First-principles data

LAK on r2SCAN geometries predicts that an In atom (bonded to 5 O at 2.08 to 2.24 Å) in amorphous InGaZnO4 (cooled at 3 K/ps) (defect-free, quenched sample 1) (remark: such values missed their lab check, which had only other elements; a learned potential made the glass) has a C_Q (e²qQ/h) of ¹¹⁵In of 398 MHz.